Computed values

r2SCAN + T-matrix and Boltzmann transport predicts that Zr on In's site in ZnInGaO4 [R3m] (ordered model, charge +1, no free-carrier scattering, 1e20 defects/cm³, averaged over directions) (remark: this method missed its lab check on dopants that give free carriers; the defect's scattering is probably a little low; the change in the bonds probably reaches beyond the atoms calculated; the real, disordered material conducts heat much less well) has a phonon heat conductivity at a temperature of 200 K of 40.2 W/m-K, a phonon heat conductivity at a temperature of 400 K of 16.6 W/m-K and a phonon heat conductivity at a temperature of 600 K of 10.5 W/m-K.

PBEsol (partly with r2SCAN force constants) + T-matrix and Boltzmann transport predicts that the aluminum monovacancy (V_Al) in zinc-blende aluminum phosphide (net charge -3 per defect, number density 1 x 10^20/cm^3, scattering by free charge carriers excluded) (remark: the same calculation in r2SCAN missed its lab check on dopants that give free carriers; the defect's scattering is probably a little low; the change in the bonds probably reaches beyond the atoms calculated; a lower structure may have been missed; this charge state may not be the stable one) has a phonon heat conductivity at a temperature of 200 K of 50.0 W/m-K, a phonon heat conductivity at a temperature of 400 K of 28.2 W/m-K and a phonon heat conductivity at a temperature of 600 K of 20.3 W/m-K.

HSE06 (partly with r2SCAN force constants) + T-matrix and Boltzmann transport gives substitutional Hf in silicon (charge q = 0, with off-site relaxation of Hf, n_def = 1×10²⁰ cm⁻³) (remark: the same calculation in r2SCAN missed its lab check; from a small supercell, whose images affect the defect strongly) a phonon heat conductivity at a temperature of 200 K of 57.4 W/m-K, a phonon heat conductivity at a temperature of 400 K of 37.4 W/m-K and a phonon heat conductivity at a temperature of 600 K of 28.9 W/m-K.

HSE06 (partly with r2SCAN force constants) + T-matrix and Boltzmann transport gives C on B's site in cubic BAs [F-43m] (neutral, 1 unpaired electron, 1e20 defects/cm³) (remark: the same calculation in r2SCAN missed its lab check; leaves out scattering by the defect's spin or reorientation; rough, as its electronic state depends on the k-points; the force constants are rough) a phonon heat conductivity at a temperature of 200 K of 339 W/m-K, a phonon heat conductivity at a temperature of 400 K of 217 W/m-K and a phonon heat conductivity at a temperature of 600 K of 171 W/m-K.

PBEsol (partly with r2SCAN force constants) + T-matrix and Boltzmann transport predicts that a P interstitial in zinc-blende boron nitride (net charge +3 per defect, number density 1 x 10^20/cm^3, scattering by free charge carriers excluded) (remark: the same calculation in r2SCAN missed its lab check on dopants that give free carriers; the defect's scattering is probably a little low; from a small supercell, whose images affect the defect strongly) has a phonon heat conductivity at a temperature of 200 K of 558 W/m-K, a phonon heat conductivity at a temperature of 400 K of 245 W/m-K and a phonon heat conductivity at a temperature of 600 K of 202 W/m-K.

HSE06 (partly with r2SCAN force constants) + T-matrix and Boltzmann transport predicts that a Zn interstitial in aluminum nitride (isotropic average, with 1e20 neutral defects per cm³) (remark: the same calculation in r2SCAN missed its lab check) has a phonon heat conductivity at a temperature of 200 K of 155 W/m-K, a phonon heat conductivity at a temperature of 400 K of 91.0 W/m-K and a phonon heat conductivity at a temperature of 600 K of 68.0 W/m-K.

HSE06 (partly with r2SCAN force constants) + T-matrix and Boltzmann transport predicts that a substitutional H impurity at the As site in aluminum arsenide (zero net charge, vacancy-interstitial-type complex with hydrogen off-center, concentration 1x10^20 cm^-3) (remark: the same calculation in r2SCAN missed its lab check) has a phonon heat conductivity at a temperature of 200 K of 36.7 W/m-K, a phonon heat conductivity at a temperature of 400 K of 23.1 W/m-K and a phonon heat conductivity at a temperature of 600 K of 17.6 W/m-K.

PBEsol (partly with r2SCAN force constants) + T-matrix and Boltzmann transport gives a substitutional Mg impurity at the In site in indium nitride (charge state -1, free-carrier scattering neglected, defect concentration 1 × 10²⁰ cm⁻³, directionally averaged) (remark: the same calculation in r2SCAN missed its lab check on dopants that give free carriers; the defect's scattering is probably a little low; the host's gap nearly or wholly closes in this functional) a phonon heat conductivity at a temperature of 200 K of 96.9 W/m-K, a phonon heat conductivity at a temperature of 400 K of 49.1 W/m-K and a phonon heat conductivity at a temperature of 600 K of 33.0 W/m-K.